Computed values

Task: estimate the DFT (LDA) result for S5TaV (I4mm).
Answer: electronic density of states near the Fermi level (within about 0.2 eV) 0.582 states/eV per atom

Task: estimate the DFT-PBEsol result for MoReS6 (P4/mmm) (external pressure of 4 GPa) (remark: doubtful).
Answer: electronic density of states near the Fermi level (within about 0.2 eV) 0.788 states/eV per atom

Task: estimate the DFT-PBE result for Ta3NiSi4 (Pm) (remark: doubtful: the average over energy may be far from the value at the Fermi level itself, and can even change the other way).
Answer: electronic density of states near the Fermi level (within about 0.2 eV) 0.437 states/eV per atom

Task: estimate the DFT-PBEsol result for AgCsF3 perovskite (I4/mcm) ((001) plane strained biaxially by +3%).
Answer: electronic density of states near the Fermi level (within about 0.2 eV) 0.207 states/eV per atom

Task: estimate the r2SCAN+D4 result for AuIn3 (P6_3/mmc).
Answer: electronic density of states near the Fermi level (within about 0.2 eV) 0.373 states/eV per atom

Q: What does r2SCAN+D3(BJ) give for AsIn3NP (P3m1) (ε_biax = +4.5% in the (0001) plane, all other strains zero)?
A: The electronic density of states near the Fermi level (within about 0.2 eV) is 0.088 states/eV per atom.

Q: What does DFT (LDA) give for CuS (Fm-3m)?
A: The electronic density of states near the Fermi level (within about 0.2 eV) is 0.484 states/eV per atom, the mean Fermi velocity ⟨vF⟩ is 8.122 10⁵ m/s and the ΔE relative to P63/mmc is 80.23 meV atom⁻¹.

Q: What does DFT-PBEsol give for Ge2PdPt5Si (Amm2) ((001) plane strained biaxially by +1.6%)?
A: The electronic density of states near the Fermi level (within about 0.2 eV) is 0.214 states/eV per atom, the E(ε) − E(0) is 4.015 meV atom⁻¹ and the mean biaxial stress (tension positive) is 2.611 GPa.

Q: What does DFT-PBE give for InLa2 (P6_3/mmc)?
A: The electronic density of states near the Fermi level (within about 0.2 eV) is 1.471 states/eV per atom.

Task: estimate the DFT-PBE result for Ti4CN3 (Cmmm) (+1.6% biaxial strain in the (010) plane, other dimensions held).
Answer: electronic density of states near the Fermi level (within about 0.2 eV) 0.374 states/eV per atom

Task: estimate the DFT-PBEsol result for NbO6Sr2Zr (P4/mmm) (external pressure of 10 GPa).
Answer: electronic density of states near the Fermi level (within about 0.2 eV) 0.193 states/eV per atom

Task: estimate the DFT-r2SCAN result for CaCu5-type Ir5Th.
Answer: electronic density of states near the Fermi level (within about 0.2 eV) 0.985 states/eV per atom

Q: What does r2SCAN+SOC give for Si3Sn7 (Imm2) ((001) plane strained biaxially by -2%)?
A: The electronic density of states near the Fermi level (within about 0.2 eV) is 0.466 states/eV per atom.

Task: estimate the DFT-PBEsol result for Al2PSb (P4/mmm).
Answer: electronic density of states near the Fermi level (within about 0.2 eV) 0.503 states/eV per atom, mean Fermi velocity ⟨vF⟩ 6.023 10⁵ m/s, polycrystalline shear modulus in the Voigt-Reuss-Hill approximation 21.97 GPa, VRH-averaged elastic modulus E 60.52 GPa, C11 108.3 GPa and C12 93.80 GPa

Q: What does DFT-PBEsol give for GeMoSi (I4mm) ((001) plane strained biaxially by +0.8%) (remark: doubtful: the average over energy may be far from the value at the Fermi level itself, and can even change the other way)?
A: The electronic density of states near the Fermi level (within about 0.2 eV) is 0.117 states/eV per atom.

When CTa (Fm-3m) is measured, the shear modulus is 221 GPa and the Young's modulus is 560 GPa.
Task: estimate the DFT-PBEsol result for zinc blende CTa.
Answer: electronic density of states near the Fermi level (within about 0.2 eV) 0.360 states/eV per atom, mean Fermi velocity ⟨vF⟩ 6.942 10⁵ m/s, polycrystalline shear modulus in the Voigt-Reuss-Hill approximation 83.21 GPa, VRH-averaged elastic modulus E 223.6 GPa, C11 340.1 GPa and C12 187.4 GPa